## methylated a-SiO2 (SiOCH model) with 2.8 Si-CH3 and 1.4 OH per nm², bis(N,N'-diisopropylacetamidinato)cobalt adsorbed on a full inhibitor layer of (dimethylamino)trimethylsilane (bound by SiMe3(NMe2) + H* → SiC3H9* + C2H7N; 0.7 per nm²), cell footprint 1.45 nm²
r2SCAN+rVV10 results
remark: one patch of a glass that a learned potential made; the slab may have a lower form
shortest distance from the molecule's H to the surface's O: 2.49 Å
height of the precursor's Co above the undisturbed layer's top heavy atom: 1.0 Å
net Bader charge of the adsorbed molecule: 0.01 e